crystal	system	theory	remark	kinetic energy of the reflected Kr [eV]	share of its energy that the reflected Kr keeps [%]	exit angle of the reflected Kr (from the normal) [degrees]	scattering angle of the reflected Kr (from its incident direction) [degrees]
clean Si(100) surface with the p(2×2) buckled-dimer reconstruction	one impact of a neutral 25 eV Kr atom, normal incidence, aimed 0.1 Å from the topmost Si atom, impact parameters 0.10 Å to top-layer Si and 1.82 Å to Si lying 1.4 Å below the top, slab temperature 0 K	r²SCAN molecular dynamics	not checked against measurements; one trajectory, not a mean	2.33	9.3	14	166